Relaxed structures from a DFT study of these cases:
- a regular Si-Si bond with added H near the interface of SiO2 on Si0.75Ge0.25(001) strained to Si
- a regular Si-Si bond near the interface of SiO2 on Si0.75Ge0.25(001) strained to Si

They can include metastable forms and reference structures, such as a clean host or a free molecule. Learned potentials proposed many of the starting structures, and made any amorphous part.

A periodic cell (Ge20H7O69Si113, charge -1), relaxed in r2SCAN:
209
Lattice="10.8886 0 0 0 10.8886 0 0.5327 0.1803 30.2467" pbc="T T T"
O 2.824 8.196 0.139
O 8.341 2.713 0.229
Si 4.403 4.113 0.643
Si 1.665 7.105 0.586
Si 3.939 9.318 0.634
Si 1.295 1.265 0.709
Si 7.262 1.572 0.749
Si 7.462 7.374 0.744
Si 9.148 9.098 0.737
Si 9.457 3.778 0.823
Si 2.815 5.417 1.833
Si 8.336 5.521 1.949
Si 5.593 8.199 1.927
Si 2.839 0.035 1.972
Si 5.698 2.766 2.038
Si 0.106 8.204 1.953
Si 8.302 10.851 2.075
Si 0.064 2.608 2.161
Si 4.215 6.77 3.238
Si 4.239 1.398 3.308
Si 1.515 4.071 3.301
Si 1.483 9.547 3.334
Si 7.02 4.142 3.375
Si 9.717 6.801 3.355
Si 6.868 9.548 3.387
Si 9.632 1.272 3.497
Si 2.889 8.165 4.636
Si 2.901 2.761 4.677
Ge 0.158 5.41 4.74
Ge 5.547 5.433 4.708
Si 8.315 8.183 4.684
Si 8.333 2.75 4.757
Ge 0.143 10.82 4.824
Ge 5.531 10.907 4.77
Ge 1.555 1.4 6.113
Si 4.215 4.066 6.131
Ge 1.558 6.826 6.111
Ge 6.958 6.822 6.097
Si 4.18 9.493 6.115
Ge 6.958 1.401 6.154
Si 9.686 4.054 6.153
Si 9.632 9.469 6.165
Si 0.168 2.728 7.519
Si 5.575 2.745 7.526
Si 2.896 5.436 7.513
Si 8.316 5.426 7.478
Si 0.14 8.15 7.509
Si 5.573 8.171 7.484
Si 2.876 10.879 7.493
Si 8.322 10.877 7.521
Si 4.227 1.355 8.85
Si 9.659 6.782 8.838
Si 1.508 9.531 8.843
Si 6.953 9.493 8.845
Si 9.692 1.366 8.866
Si 1.543 4.067 8.872
Si 6.979 4.076 8.864
Si 4.227 6.825 8.873
Si 2.921 2.725 10.233
Si 8.364 2.739 10.226
Ge 5.599 5.434 10.246
Ge 11.009 5.412 10.223
Si 2.877 8.222 10.219
Si 8.335 8.156 10.206
Ge 5.566 10.838 10.219
Ge 11.029 10.86 10.268
Ge 7.003 1.327 11.574
Si 4.25 4.061 11.642
Ge 1.479 6.869 11.589
Si 9.646 9.474 11.639
Ge 1.58 1.354 11.655
Si 9.693 4.059 11.67
Ge 6.997 6.824 11.662
Si 4.205 9.525 11.674
Si 5.662 2.691 12.949
Si 2.884 5.507 12.896
Si 11.089 2.72 13.01
Si 8.355 5.427 13.046
Si 5.579 8.183 13.016
Si 8.308 10.817 12.993
Si 10.987 8.171 13.055
Si 2.906 10.876 13.115
Si 9.73 1.271 14.279
Si 6.994 4.023 14.31
Si 1.593 4.15 14.265
Si 4.259 6.755 14.299
Si 4.318 1.418 14.385
Si 1.509 9.458 14.442
Si 6.913 9.522 14.413
Si 9.633 6.823 14.467
Si 3.494 3.352 15.397
Si 8.418 2.654 15.617
Ge 5.264 5.025 15.583
Ge 11.094 5.428 15.726
Si 2.904 8.053 15.74
Si 8.284 8.241 15.832
Si 11.075 10.894 15.755
Ge 5.605 10.943 15.853
O 1.183 1.114 16.508
Si 10.044 3.697 16.938
Si 7.306 1.225 17.098
H 5.991 6.307 17.065
Si 1.759 6.517 17.141
Si 4.005 9.623 17.066
Si 9.443 9.825 17.126
Si 3.277 3.823 17.644
O 8.352 10.958 17.641
Si 0.78 2.183 17.676
Ge 6.978 7.387 17.684
H 3.006 10.543 17.678
O 2.747 5.375 17.776
H 9.46 4.173 18.206
O 2.124 2.856 18.324
O 6.766 2.117 18.361
O 1.025 7.253 18.401
O 4.679 3.757 18.479
O 9.923 8.995 18.47
Si 5.363 8.729 18.701
O 10.929 1.283 18.818
Si 6.138 3.415 19.099
O 7.25 4.614 19.138
O 9.553 6.397 19.229
Si 10.566 7.676 19.175
Si 7.94 6.091 19.428
O 5.852 10.019 19.608
O 4.72 7.654 19.789
Si 10.772 1.269 20.415
O 5.813 3.024 20.635
O 10.983 8.137 20.678
O 9.196 1.211 20.832
O 0.574 2.605 20.979
O 7.784 6.322 21.048
O 0.577 10.796 20.978
Si 5.546 10.454 21.133
O 4.513 0.794 21.234
O 3.201 3.028 21.272
Si 4.527 7.685 21.395
Si 4.644 2.377 21.537
Si 10.842 9.443 21.616
O 1.514 4.979 21.676
O 3.001 7.26 21.726
Si 1.713 3.358 21.827
O 6.933 10.934 21.795
Si 8.512 0.253 21.95
O 4.884 9.187 21.908
O 9.258 9.702 21.893
O 5.489 6.646 22.172
Si 6.99 6.119 22.438
Si 2.285 6.084 22.569
O 6.986 4.562 22.908
O 0.719 9.186 23.012
O 5.133 2.615 23.065
O 1.492 2.836 23.34
O 8.763 0.939 23.387
O 3.437 5.264 23.363
O 1.312 6.721 23.685
O 7.62 6.992 23.654
Si 6.181 3.54 23.877
H 1.987 3.239 24.062
Si 0.617 8.087 24.185
O 9.971 7.758 24.485
O 7.169 2.572 24.713
Si 8.053 1.218 24.798
O 5.34 4.439 24.934
Si 3.892 5.144 24.897
Si 8.541 7.235 24.958
O 7.131 10.818 25.189
O 2.743 4.193 25.547
O 1.307 8.646 25.519
O 3.974 6.599 25.579
O 8.71 5.828 25.761
O 9.254 1.446 25.855
O 7.933 8.379 25.941
O 5.406 8.833 25.965
H 2.805 10.615 26.051
Si 6.848 9.56 26.178
O 0.727 2.703 26.407
Si 4.495 7.68 26.667
Si 2.111 9.471 26.651
Si 2.01 3.58 26.849
Si 10.13 2.263 26.928
Si 8.948 5.222 27.243
O 9.343 3.646 27.259
O 3.207 8.439 27.294
O 3.087 2.636 27.594
O 5.262 4.168 27.66
O 6.901 10.181 27.677
O 1.605 4.825 27.785
O 5.35 6.849 27.774
O 1.072 10.02 27.763
O 10.156 6.07 27.946
O 5.35 1.463 27.964
O 7.57 5.396 28.058
O 10.349 1.242 28.172
Si 4.546 2.834 28.258
Si 5.988 5.465 28.336
Si 6.136 0.257 28.726
Si 0.569 5.563 28.78
Si 11.013 10.791 28.82
O 9.907 9.753 29.399
O 1.38 6.763 29.494
O 5.083 10.23 29.544
H 7.714 7.329 29.554
O 7.219 0.967 29.682
O 4.409 3.125 29.846
O 10.93 4.469 29.835
H 2.339 2.365 29.938
O 5.75 5.378 29.941
O 0.96 0.315 30.136

A periodic cell (Ge20H7O69Si113, charge +1), relaxed in r2SCAN:
209
Lattice="10.8886 0 0 0 10.8886 0 0.5327 0.1803 30.2467" pbc="T T T"
O 2.84 8.219 0.14
O 8.356 2.734 0.232
Si 4.423 4.128 0.626
Si 1.679 7.127 0.573
Si 3.957 9.341 0.622
Si 1.309 1.29 0.693
Si 7.281 1.588 0.74
Si 7.479 7.395 0.741
Si 9.168 9.116 0.735
Si 9.471 3.802 0.819
Si 2.837 5.439 1.82
Si 8.353 5.547 1.948
Si 0.128 8.228 1.949
Si 5.611 8.225 1.921
Si 2.858 0.064 1.959
Si 5.719 2.791 2.032
Si 8.327 10.874 2.071
Si 0.085 2.635 2.154
Si 4.234 6.796 3.23
Si 4.257 1.428 3.299
Si 1.537 4.099 3.291
Si 9.737 6.829 3.35
Si 1.504 9.578 3.325
Si 7.036 4.172 3.373
Si 6.888 9.576 3.379
Si 9.653 1.301 3.491
Si 2.912 8.198 4.625
Si 2.926 2.797 4.672
Si 8.355 2.782 4.75
Ge 0.181 5.439 4.729
Ge 5.57 5.47 4.709
Si 8.34 8.217 4.675
Ge 5.552 0.049 4.758
Ge 0.167 10.853 4.818
Ge 1.578 1.436 6.106
Ge 6.979 1.433 6.141
Si 4.238 4.104 6.13
Si 9.709 4.089 6.143
Ge 1.578 6.86 6.097
Ge 6.985 6.866 6.098
Si 4.201 9.527 6.104
Si 9.655 9.504 6.158
Si 0.191 2.766 7.511
Si 5.604 2.781 7.517
Si 2.917 5.479 7.505
Si 8.347 5.465 7.47
Si 0.165 8.185 7.497
Si 5.598 8.222 7.482
Si 2.9 10.915 7.483
Si 8.345 10.916 7.511
Si 4.25 1.397 8.84
Si 9.687 6.824 8.835
Si 1.53 9.568 8.831
Si 9.718 1.399 8.855
Si 1.568 4.107 8.863
Si 7.012 4.113 8.851
Si 4.253 6.87 8.861
Si 6.979 9.547 8.853
Si 2.934 2.754 10.223
Si 8.405 2.788 10.218
Ge 5.628 5.473 10.223
Ge 11.042 5.454 10.221
Si 8.36 8.198 10.202
Si 2.912 8.274 10.208
Ge 5.595 10.91 10.231
Ge 11.048 10.89 10.258
Ge 1.593 1.384 11.646
Ge 7.052 1.396 11.586
Si 4.271 4.104 11.609
Ge 1.505 6.933 11.575
Ge 7.019 6.853 11.646
Si 9.663 9.517 11.637
Si 9.735 4.094 11.668
Si 4.227 9.588 11.666
Si 2.885 5.528 12.866
Si 5.665 2.745 12.961
Si 11.115 2.737 13.02
Si 8.406 5.483 13.033
Si 5.627 8.251 12.982
Si 8.333 10.86 13.01
Si 11.004 8.214 13.052
Si 2.912 10.921 13.118
Si 4.206 6.911 14.246
Si 9.757 1.298 14.305
Si 7.139 4.014 14.332
Si 1.614 4.184 14.27
Si 4.349 1.442 14.401
Si 1.511 9.503 14.44
Si 6.938 9.551 14.416
Si 9.676 6.849 14.468
Ge 5.235 5.044 15.256
Si 3.46 3.33 15.455
Si 8.46 2.635 15.709
Ge 11.11 5.434 15.741
Si 2.865 8.097 15.77
Si 8.277 8.216 15.819
Si 11.085 10.907 15.778
Ge 5.615 10.945 15.864
O 1.208 1.123 16.523
H 5.965 6.129 16.884
Si 10.098 3.708 16.99
Si 7.297 1.191 17.14
Si 4.004 9.648 17.078
Si 9.445 9.803 17.149
Si 1.754 6.525 17.161
Ge 6.92 7.244 17.604
Si 0.815 2.169 17.72
Si 3.292 3.848 17.684
H 3.004 10.561 17.696
O 8.348 10.926 17.655
O 2.792 5.405 17.764
O 2.17 2.856 18.348
H 9.54 4.195 18.262
O 6.734 2.048 18.407
O 4.776 3.832 18.35
O 1.015 7.241 18.418
O 9.911 8.975 18.485
Si 5.307 8.641 18.685
O 10.966 1.251 18.833
Si 6.152 3.388 19.106
O 7.312 4.534 19.106
O 9.521 6.404 19.205
Si 10.56 7.665 19.206
Si 7.937 6.022 19.428
O 5.924 9.883 19.567
O 4.658 7.577 19.756
Si 10.779 1.224 20.439
O 5.737 3.073 20.615
O 10.98 8.106 20.698
O 9.196 1.147 20.806
O 0.557 2.572 20.992
O 7.736 6.291 21.017
O 0.594 10.754 20.987
O 4.571 0.763 21.103
Si 5.574 10.392 21.079
O 3.169 2.94 21.299
Si 4.482 7.643 21.38
Si 4.631 2.324 21.53
O 1.51 4.935 21.676
O 2.962 7.224 21.712
Si 10.862 9.41 21.655
O 4.847 9.157 21.84
O 6.949 10.86 21.758
Si 1.691 3.316 21.863
O 9.279 9.666 21.921
Si 8.52 0.209 21.953
O 5.462 6.62 22.141
Si 6.955 6.084 22.433
Si 2.269 6.044 22.579
O 6.95 4.521 22.869
O 5.16 2.525 23.043
O 0.756 9.146 23.032
O 3.44 5.236 23.35
O 8.754 0.934 23.364
O 1.454 2.81 23.372
O 7.589 6.954 23.638
O 1.304 6.676 23.7
Si 6.175 3.492 23.864
H 1.927 3.22 24.105
Si 0.603 8.041 24.203
O 9.941 7.727 24.415
O 7.184 2.559 24.705
Si 8.071 1.208 24.795
O 5.324 4.384 24.91
Si 3.895 5.125 24.889
Si 8.525 7.21 24.938
O 7.154 10.806 25.18
O 2.732 4.199 25.544
O 4.012 6.587 25.551
O 1.245 8.581 25.563
O 8.709 5.809 25.743
O 9.284 1.444 25.832
O 7.932 8.361 25.919
O 5.412 8.839 25.956
H 2.772 10.56 25.979
Si 6.86 9.552 26.172
O 0.741 2.71 26.419
Si 4.508 7.674 26.649
Si 2.098 9.438 26.641
Si 10.142 2.263 26.922
Si 2.026 3.582 26.861
Si 8.963 5.217 27.231
O 9.344 3.639 27.254
O 3.209 8.416 27.271
O 3.116 2.638 27.586
O 5.289 4.177 27.651
O 6.924 10.179 27.669
O 1.641 4.825 27.808
O 5.367 6.854 27.761
O 1.101 10.024 27.774
O 10.183 6.066 27.913
O 5.386 1.474 27.955
O 7.595 5.413 28.06
O 10.354 1.239 28.166
Si 4.575 2.841 28.247
Si 6.011 5.477 28.325
Si 6.164 0.263 28.715
Si 0.587 5.578 28.769
Si 11.032 10.799 28.815
O 9.928 9.759 29.402
O 1.386 6.786 29.49
O 5.104 10.245 29.537
H 7.732 7.344 29.553
O 7.241 0.968 29.685
O 4.435 3.132 29.839
O 10.938 4.5 29.838
H 2.352 2.396 29.927
O 5.768 5.396 29.933
O 0.969 0.337 30.137

A periodic cell (Ge20H7O69Si113, net moment 1 μB), relaxed in r2SCAN:
209
Lattice="10.8886 0 0 0 10.8886 0 0.5327 0.1803 30.2467" pbc="T T T"
O 2.824 8.204 0.141
O 8.34 2.719 0.233
Si 4.404 4.116 0.635
Si 1.664 7.111 0.581
Si 3.939 9.325 0.629
Si 1.292 1.273 0.703
Si 7.263 1.575 0.745
Si 7.461 7.379 0.744
Si 9.149 9.102 0.737
Si 9.455 3.786 0.824
Si 2.817 5.423 1.827
Si 5.593 8.207 1.926
Si 2.84 0.045 1.966
Si 5.699 2.773 2.035
Si 8.334 5.529 1.951
Si 0.108 8.211 1.951
Si 8.306 10.857 2.074
Si 0.066 2.617 2.159
Si 4.216 6.777 3.235
Si 4.239 1.408 3.305
Si 1.519 4.08 3.297
Si 1.485 9.557 3.33
Si 7.019 4.15 3.375
Si 9.719 6.81 3.353
Si 6.87 9.557 3.384
Si 9.634 1.281 3.495
Si 2.892 8.176 4.631
Si 2.906 2.773 4.676
Ge 0.161 5.419 4.735
Ge 5.549 5.445 4.71
Si 8.32 8.195 4.68
Ge 5.533 0.028 4.765
Si 8.336 2.76 4.754
Ge 0.147 10.831 4.822
Ge 1.559 1.412 6.108
Ge 6.961 1.411 6.148
Si 4.218 4.079 6.133
Si 9.689 4.065 6.149
Ge 1.559 6.838 6.104
Ge 6.963 6.837 6.095
Si 4.183 9.504 6.11
Si 9.635 9.48 6.163
Si 0.173 2.74 7.514
Si 5.581 2.756 7.522
Si 8.322 5.44 7.473
Si 2.897 5.452 7.51
Si 0.144 8.162 7.503
Si 5.578 8.188 7.481
Si 2.879 10.892 7.488
Si 8.325 10.89 7.517
Si 4.23 1.37 8.845
Si 9.662 6.798 8.835
Si 1.511 9.544 8.837
Si 6.958 9.511 8.847
Si 9.698 1.377 8.86
Si 1.546 4.08 8.869
Si 6.988 4.088 8.858
Si 4.232 6.842 8.867
Si 2.921 2.735 10.229
Si 8.376 2.756 10.221
Ge 5.605 5.448 10.234
Ge 11.013 5.426 10.22
Si 2.885 8.241 10.213
Si 8.34 8.171 10.206
Ge 5.572 10.863 10.221
Ge 11.031 10.869 10.263
Ge 7.02 1.347 11.573
Ge 1.579 1.364 11.649
Si 4.256 4.076 11.628
Ge 1.479 6.894 11.576
Si 9.649 9.489 11.641
Si 9.702 4.071 11.669
Ge 7 6.832 11.654
Si 4.209 9.549 11.669
Si 5.665 2.703 12.945
Si 2.873 5.516 12.876
Si 11.093 2.724 13.013
Si 8.371 5.45 13.043
Si 5.598 8.213 13
Si 8.314 10.833 13.002
Si 10.99 8.186 13.055
Si 2.902 10.893 13.114
Si 9.735 1.283 14.293
Si 7.059 4.002 14.318
Si 1.591 4.167 14.262
Si 4.21 6.842 14.268
Si 4.332 1.422 14.386
Si 1.502 9.479 14.442
Si 6.921 9.532 14.418
Si 9.645 6.834 14.469
Si 3.455 3.324 15.419
Ge 5.208 5.011 15.365
Si 8.437 2.644 15.67
Ge 11.095 5.431 15.734
Si 2.877 8.082 15.762
Si 8.276 8.227 15.831
Si 11.074 10.901 15.767
Ge 5.606 10.943 15.86
O 1.191 1.119 16.515
Si 10.07 3.703 16.968
H 5.976 6.234 16.995
Si 7.299 1.205 17.123
Si 4.002 9.638 17.08
Si 9.442 9.811 17.136
Si 1.753 6.519 17.15
Ge 6.944 7.31 17.649
Si 0.795 2.175 17.7
Si 3.28 3.83 17.657
H 3.005 10.558 17.695
O 8.346 10.936 17.65
O 2.767 5.385 17.76
H 9.499 4.184 18.238
O 2.148 2.851 18.338
O 6.751 2.078 18.391
O 4.735 3.797 18.389
O 1.019 7.239 18.414
O 9.915 8.979 18.474
Si 5.339 8.684 18.696
O 10.943 1.266 18.827
Si 6.144 3.402 19.099
O 7.283 4.572 19.124
O 9.538 6.397 19.225
Si 10.562 7.667 19.192
Si 7.937 6.058 19.43
O 5.894 9.95 19.592
O 4.683 7.619 19.774
Si 10.766 1.248 20.427
O 5.759 3.058 20.62
O 10.981 8.124 20.688
O 9.186 1.178 20.818
O 0.551 2.594 20.985
O 7.754 6.308 21.034
O 0.577 10.779 20.986
Si 5.555 10.425 21.107
O 4.535 0.781 21.159
O 3.171 2.982 21.285
Si 4.498 7.667 21.389
Si 4.626 2.353 21.529
Si 10.846 9.428 21.636
O 1.503 4.96 21.677
O 2.976 7.242 21.72
Si 1.689 3.34 21.846
O 6.932 10.901 21.784
O 4.856 9.177 21.875
O 9.26 9.682 21.903
Si 8.509 0.229 21.952
O 5.47 6.638 22.16
Si 6.966 6.101 22.436
Si 2.27 6.065 22.575
O 6.958 4.54 22.886
O 5.137 2.569 23.05
O 0.729 9.168 23.023
O 8.758 0.93 23.378
O 1.459 2.825 23.356
O 3.431 5.248 23.356
O 7.601 6.969 23.648
O 1.302 6.7 23.694
Si 6.169 3.513 23.867
H 1.95 3.224 24.082
Si 0.603 8.066 24.196
O 9.949 7.744 24.455
O 7.168 2.561 24.703
Si 8.056 1.209 24.796
O 5.323 4.406 24.921
Si 3.886 5.132 24.893
Si 8.527 7.219 24.951
O 7.138 10.807 25.185
O 2.729 4.197 25.547
O 1.272 8.617 25.541
O 3.989 6.591 25.564
O 9.261 1.445 25.844
O 8.704 5.814 25.754
O 7.923 8.364 25.933
O 5.401 8.835 25.962
H 2.787 10.587 26.025
Si 6.847 9.553 26.176
O 0.726 2.703 26.414
Si 4.495 7.674 26.659
Si 2.099 9.453 26.65
Si 10.129 2.26 26.927
Si 2.01 3.578 26.855
Si 8.949 5.216 27.239
O 9.338 3.64 27.26
O 3.201 8.421 27.285
O 3.095 2.633 27.588
O 5.27 4.169 27.656
O 6.905 10.177 27.675
O 1.614 4.819 27.8
O 5.353 6.848 27.768
O 1.081 10.016 27.774
O 10.162 6.065 27.932
O 5.361 1.465 27.961
O 7.576 5.401 28.062
O 10.345 1.236 28.169
Si 4.552 2.834 28.253
Si 5.993 5.467 28.332
Si 6.142 0.257 28.722
Si 0.571 5.567 28.777
Si 11.014 10.79 28.82
O 9.908 9.752 29.402
O 1.376 6.771 29.492
O 5.087 10.234 29.543
H 7.712 7.333 29.555
O 7.223 0.964 29.684
O 4.412 3.125 29.842
O 10.926 4.483 29.841
H 2.335 2.374 29.932
O 5.75 5.383 29.938
O 0.952 0.322 30.141

A periodic cell (Ge20H7O69Si113, charge +1), relaxed in HSE06:
209
Lattice="10.8886 0 0 0 10.8886 0 0.5327 0.1803 30.2467" pbc="T T T"
O 2.848 8.21 0.169
O 8.354 2.733 0.262
Si 4.43 4.134 0.636
Si 1.688 7.117 0.594
Si 3.961 9.332 0.646
Si 1.312 1.277 0.706
Si 7.281 1.585 0.757
Si 9.47 3.798 0.844
Si 7.489 7.392 0.771
Si 9.177 9.116 0.754
Si 2.848 5.44 1.839
Si 5.617 8.219 1.94
Si 2.852 0.049 1.977
Si 5.715 2.785 2.041
Si 8.354 5.541 1.973
Si 0.131 8.22 1.963
Si 8.328 10.871 2.084
Si 0.09 2.626 2.164
Si 4.238 6.793 3.246
Si 4.252 1.422 3.305
Si 1.543 4.092 3.297
Si 1.504 9.565 3.34
Si 7.033 4.162 3.384
Si 9.739 6.824 3.363
Si 6.892 9.571 3.389
Si 9.655 1.297 3.501
Si 2.914 8.191 4.636
Si 2.927 2.79 4.678
Ge 0.185 5.431 4.734
Ge 5.569 5.462 4.719
Si 8.342 8.213 4.682
Ge 5.55 0.045 4.763
Si 8.356 2.777 4.755
Ge 0.165 10.845 4.826
Ge 1.578 1.431 6.108
Ge 6.978 1.426 6.145
Si 4.236 4.096 6.136
Si 9.709 4.082 6.146
Ge 1.579 6.852 6.104
Ge 6.986 6.86 6.101
Si 4.201 9.522 6.11
Si 9.652 9.497 6.165
Si 0.19 2.759 7.511
Si 5.601 2.775 7.517
Si 2.917 5.47 7.508
Si 8.347 5.458 7.469
Si 0.163 8.178 7.498
Si 5.597 8.215 7.483
Si 2.9 10.909 7.484
Si 8.343 10.908 7.514
Si 4.248 1.392 8.837
Si 7.01 4.106 8.846
Si 9.683 6.819 8.831
Si 1.528 9.562 8.825
Si 9.716 1.395 8.851
Si 1.566 4.099 8.862
Si 4.25 6.864 8.858
Si 6.977 9.539 8.85
Si 2.932 2.747 10.218
Si 8.402 2.784 10.208
Ge 11.039 5.449 10.214
Ge 5.625 5.466 10.217
Si 8.358 8.191 10.196
Si 2.909 8.268 10.199
Ge 5.592 10.902 10.224
Ge 11.044 10.883 10.25
Ge 1.591 1.376 11.637
Ge 7.052 1.387 11.575
Si 4.268 4.096 11.603
Ge 7.015 6.847 11.639
Ge 1.498 6.932 11.565
Si 9.659 9.51 11.629
Si 9.728 4.088 11.657
Si 4.221 9.579 11.656
Si 2.881 5.525 12.849
Si 5.661 2.732 12.945
Si 11.106 2.731 13.001
Si 8.404 5.478 13.022
Si 5.622 8.248 12.971
Si 11 8.213 13.046
Si 8.331 10.851 13
Si 2.909 10.909 13.106
Si 1.603 4.181 14.24
Si 4.19 6.919 14.23
Si 9.757 1.292 14.289
Si 7.143 3.997 14.311
Si 4.346 1.427 14.381
Si 1.507 9.502 14.432
Si 6.933 9.546 14.402
Si 9.665 6.851 14.455
Ge 5.202 5.009 15.17
Si 3.44 3.313 15.417
Si 8.46 2.623 15.69
Ge 11.105 5.432 15.711
Si 2.857 8.097 15.761
Si 8.265 8.214 15.806
Si 11.078 10.908 15.767
Ge 5.611 10.936 15.852
O 1.191 1.114 16.53
H 5.964 6.156 16.894
Si 10.092 3.709 16.96
Si 7.295 1.186 17.124
Si 1.748 6.518 17.138
Si 4.004 9.637 17.073
Si 9.437 9.797 17.118
Si 3.292 3.848 17.647
Ge 6.915 7.247 17.601
O 8.345 10.921 17.63
Si 0.807 2.179 17.709
O 2.799 5.403 17.721
H 3.004 10.556 17.678
H 9.524 4.215 18.218
O 2.171 2.865 18.314
O 4.783 3.828 18.292
O 6.737 2.056 18.381
O 1.005 7.217 18.397
O 9.914 8.957 18.437
Si 5.309 8.642 18.688
O 10.951 1.297 18.84
Si 6.146 3.392 19.075
O 7.307 4.537 19.091
O 9.516 6.404 19.206
Si 10.556 7.661 19.181
Si 7.933 6.021 19.421
O 5.908 9.895 19.56
O 4.674 7.585 19.769
Si 10.771 1.253 20.444
O 5.706 3.085 20.577
O 10.983 8.131 20.66
O 9.193 1.176 20.823
O 0.551 2.593 21.009
O 7.729 6.278 21.009
O 0.585 10.776 20.969
O 4.564 0.775 21.091
Si 5.566 10.406 21.069
O 3.157 2.946 21.304
Si 4.495 7.658 21.389
Si 4.622 2.335 21.512
Si 10.855 9.427 21.622
O 1.512 4.946 21.703
O 2.98 7.223 21.715
O 6.945 10.871 21.738
O 4.84 9.179 21.837
Si 8.514 0.214 21.945
Si 1.688 3.328 21.879
O 9.272 9.675 21.88
O 5.488 6.663 22.167
Si 6.973 6.096 22.438
Si 2.276 6.061 22.592
O 6.938 4.538 22.878
O 5.167 2.534 23.015
O 0.739 9.162 23
O 8.745 0.901 23.373
O 1.458 2.811 23.383
O 3.44 5.255 23.369
O 7.647 6.95 23.63
O 1.311 6.712 23.697
Si 6.168 3.491 23.855
H 1.913 3.228 24.119
Si 0.617 8.081 24.193
O 9.966 7.765 24.461
O 7.18 2.553 24.68
Si 8.066 1.206 24.796
O 5.306 4.355 24.913
Si 3.893 5.121 24.904
Si 8.549 7.226 24.949
O 7.147 10.816 25.207
O 1.295 8.654 25.519
O 2.719 4.21 25.557
O 4.033 6.575 25.572
O 9.281 1.466 25.821
O 8.736 5.831 25.76
O 7.925 8.37 25.914
O 5.412 8.836 25.979
H 2.818 10.601 26.053
Si 6.856 9.557 26.188
O 0.746 2.703 26.433
Si 4.511 7.668 26.667
Si 2.118 9.46 26.652
Si 10.142 2.264 26.921
Si 2.025 3.582 26.873
Si 8.975 5.224 27.241
O 9.356 3.646 27.255
O 3.205 8.406 27.273
O 3.125 2.65 27.592
O 5.31 4.171 27.667
O 6.912 10.179 27.687
O 1.63 4.811 27.829
O 5.364 6.848 27.781
O 1.092 10.01 27.775
O 10.189 6.063 27.94
O 5.378 1.473 27.99
O 10.344 1.222 28.149
O 7.601 5.42 28.059
Si 4.579 2.847 28.263
Si 6.021 5.475 28.337
Si 6.162 0.262 28.738
Si 0.59 5.57 28.794
Si 11.028 10.794 28.814
O 9.935 9.758 29.423
O 1.401 6.765 29.516
H 7.746 7.332 29.585
O 5.114 10.243 29.57
O 7.242 0.968 29.703
O 4.424 3.153 29.848
O 10.935 4.503 29.867
O 5.785 5.391 29.944
H 2.389 2.381 29.96
O 0.97 0.35 30.124
